DFT (PBEsol) run on monoclinic Mn₂Fe₂Co (space group Cm, #8), (010)-oriented surface, thickness t = 4.8 Å (remark: doubtful) finished: density of states within about 0.2 eV of the Fermi level = 1.305 states/eV per atom, spin polarisation near the Fermi level = -4.95 %, largest spin moment on one atom = 2.974 μB
DFT (PBE) run on tetragonal NiCuAl₂ (space group P4/mmm, #123), (110)-oriented surface, thickness t = 6.1 Å finished: density of states within about 0.2 eV of the Fermi level = 0.407 states/eV per atom
DFT (LDA) run on CuSn3O4 (space group I4mm), sheet, 2 layers finished: density of states within about 0.2 eV of the Fermi level = 0.299 states/eV per atom, largest spin moment on one atom = 0.001 μB
DFT (PBE) run on Sc2Al, (10-10) film, about 13 Å thick finished: density of states within about 0.2 eV of the Fermi level = 1.003 states/eV per atom